Computed values

Task: estimate the r²SCAN result for the point defect $\mathrm{Zn_{Ge}}$ (site 3 of 3) in triclinic CaGe$_2$O$_5$ (1 in 8).
Answer: cell length a 5.457 angstrom, length of lattice vector b 5.587 angstrom, unit-cell parameter c 7.008 angstrom, mean dopant–neighbour distance over the 4 closest atoms 1.917 angstrom and per-atom volume change ΔV/V$_0$ 1.986 %

Q: What does HSE06 give for the point defect $\mathrm{Pb_{Ti}}$ in hexagonal TiB$_2$ (1 in 8)?
A: The substitution energy E$_{sub}$ is 10.51 eV.

Q: What does r²SCAN give for the point defect $\mathrm{F_{S}}$ (site 3 of 6) in HfTaSnS$_6$ (space group P3m1) (1 in 24)?
A: The N(E) within ~0.4 eV of E$_F$ is 0.310 states/eV per atom.

Task: estimate the optPBE-vdW result for the neutral point defect $\mathrm{V_{Cu}}$ (site 1 of 5) in AgCu$_7$ (space group P2/m) (32-atom cell, Cu-rich) (remark: doubtful: it includes the strain energy of another functional's geometry).
Answer: formation energy E$_f$ 0.84 eV

Q: What does HSE06 give for PtNi$_2$Cu$_3$ (space group P-6m2)?
A: The computed band gap is 0.00 eV.

Q: What does r²SCAN give for the point defect $\mathrm{W_{Hf}}$ (site 1 of 2) in CaHf$_3$Pd$_{12}$ (space group P4/mmm) (1 in 6)?
A: The substitution energy E$_{sub}$ is 4.06 eV.

Q: What does PBEsol+SOC give for the point defect $\mathrm{C_{O}}$ (site 3 of 4) in TaVO$_5$ (space group Pnma) (1 in 20)?
A: The total magnetic moment per cell is 2.001 μB and the max. abs. orbital moment on a single atom is 0.007 μB.

Task: estimate the LDA result for Mn substituting for Al in AlB2 (space group P6/mmm) (1 in 24).
Answer: N(E) within ~0.4 eV of E$_F$ 0.141 states/eV per atom, DOS spin polarization near E$_F$ 4.40 %, total magnetic moment per cell 2.102 μB and maximum local spin moment 1.847 μB

Q: What does TASK give for the point defect $\mathrm{Ti_{V}}$ (site 1 of 2) in BaV$_2$O$_6$ (space group C222) (1 in 6)?
A: The total magnetic moment per cell is 1 μB and the maximum local spin moment is 0.488 μB.

Task: estimate the PBEsol result for a RhNiCu$_2$(100) slab (space group I-4m2) (3.6 Å film).
Answer: computed band gap 0.00 eV

Task: estimate the HSE06 result for an Ir$_4$Ni(100) slab (space group I4/m) (6.0 Å film).
Answer: work function φ 4.89 eV

Q: What does r2SCAN+D3(BJ) give for Al$_4$S$_4$TeSe (space group Cm)?
A: The CBM effective mass is 0.69 mₑ.